Computed values

Ge(111)-H surface, neutral S atom on Ge's site, in-plane supercell area 1.25 nm² / HSE06-D3(BJ)//r²SCAN+rVV10 (remark: r2SCAN+rVV10 missed its lab check) / segregation energy from layer 8 to the surface layer, with the site's H released as ½ H2 gas (negative if favorable) -1.16 eV